First-principles data

HSE06 on r2SCAN geometries run on InGaZnO4 with an amorphous structure, In atom (bonded to 5 O; 3.25 Å from the defect) at an O vacancy holding one H (charge -1; as H on metal; the missing O was bonded to 1 Ga and 3 Zn; nearest metals Zn at 1.6 Å, Zn at 1.8 Å, Ga at 1.9 Å, Zn at 2.0 Å and In at 3.4 Å) (remark: such values missed their lab check, which had only other elements; a learned potential made the glass; metals trap two of the electrons, and in HSE06 such forms are almost never as stable as charge +1) finished: C_Q (e²qQ/h) of ¹¹⁵In = -239 MHz
HSE06 on r2SCAN geometries run on indium gallium oxide (amorphous, 1 In per 5 Ga), In atom (bonded to 6 O; 3.62 Å from the defect) at interstitial H (charge -1; as H on metal; nearest metals Ga at 1.6 Å, In at 2.0 Å, In at 3.3 Å, Ga at 3.4 Å and Ga at 3.5 Å) (remark: such values missed their lab check, which had only other elements; a learned potential made the glass; usually not the lowest form at this charge) finished: C_Q (e²qQ/h) of ¹¹⁵In = 129 MHz
r2SCAN meta-GGA run on amorphous multicomponent oxide with In, Ga and Zn cations in a mole ratio of 2:3:1, In atom (bonded to 6 O; 3.93 Å from the defect) at an O vacancy holding one H (charge -1; as H on metal; the missing O was bonded to 2 In, 1 Ga and 1 Zn; nearest metals In at 1.7 Å, Zn at 2.2 Å, Ga at 2.3 Å, In at 3.1 Å and Ga at 3.4 Å) (remark: such values missed their lab check, which had only other elements; a learned potential made the glass; it may ionize in a larger cell; metals trap two of the electrons, and in HSE06 such forms are almost never as stable as charge +1) finished: C_Q (e²qQ/h) of ¹¹⁵In = 167 MHz, asymmetry parameter of the nuclear quadrupole interaction = 0.83
LAK on r2SCAN geometries run on indium zinc oxide (amorphous, 5 In per 1 Zn), In atom (bonded to 6 O; 3.06 Å from the defect) at interstitial H (charge -1; as H on metal; nearest metals In at 1.9 Å, In at 2.0 Å, In at 2.9 Å, In at 3.1 Å and In at 3.3 Å) (remark: such values missed their lab check, which had only other elements; a learned potential made the glass; usually not the lowest form at this charge; includes a lasting rearrangement of the glass) finished: C_Q (e²qQ/h) of ¹¹⁵In = 147 MHz
HSE06 on r2SCAN geometries run on amorphous multicomponent oxide with In, Ga and Zn cations in a mole ratio of 1:1:2, In atom (neighbours O at 2.07, 2.11, 2.19 and 2.26 Å; H at 1.80 and 2.44 Å; nearest metal Zn at 3.07 Å; 1.8 Å from the defect) at an O vacancy holding two H (charge 0; as two H on metals; the missing O was bonded to 1 In, 1 Ga and 2 Zn; nearest metals In at 2.1 Å, Zn at 2.1 Å, Zn at 2.1 Å, Ga at 2.5 Å and Zn at 3.4 Å) (remark: such values missed their lab check, which had only other elements; a learned potential made the glass) finished: C_Q (e²qQ/h) of ¹¹⁵In = -252 MHz, asymmetry parameter of the nuclear quadrupole interaction = 0.27
LAK on r2SCAN geometries run on indium gallium oxide (amorphous, 3 In per 1 Ga), In atom (bonded to 5 O; to 6 O without the defect; 2.38 Å from the defect) at an O vacancy holding two H (charge +2; as one H on metal and a hydroxyl; the missing O was bonded to 3 In and 1 Ga; nearest metals Ga at 2.0 Å, In at 2.1 Å, In at 2.2 Å, In at 2.4 Å and In at 3.6 Å) (remark: such values missed their lab check, which had only other elements; a learned potential made the glass) finished: C_Q (e²qQ/h) of ¹¹⁵In = -102 MHz
r2SCAN meta-GGA run on indium gallium oxide (amorphous, 1 In per 1 Ga), In atom (bonded to 6 O at 2.14 to 2.32 Å), defect-free, melt-quenched sample 8 (remark: such values missed their lab check, which had only other elements; a learned potential made the glass) finished: C_Q (e²qQ/h) of ¹¹⁵In = 120 MHz, asymmetry parameter of the nuclear quadrupole interaction = 0.69
LAK on r2SCAN geometries run on amorphous In-Ga-Zn oxide (In:Ga:Zn = 2:1:2), In atom (bonded to 5 O and 1 H; to 5 O without the defect; 2.15 Å from the defect) at an O vacancy with one H 3.5 Å away (charge -1; as H on metal; the missing O was bonded to 1 In, 1 Ga and 1 Zn; the metals nearest to the vacant site are Zn at 1.7 Å, In at 1.9 Å, In at 2.4 Å, Zn at 3.3 Å and In at 3.4 Å) (remark: such values missed their lab check, which had only other elements; a learned potential made the glass; it may ionize in a larger cell; metals trap two of the electrons, and in HSE06 such forms are almost never as stable as charge +1) finished: C_Q (e²qQ/h) of ¹¹⁵In = -227 MHz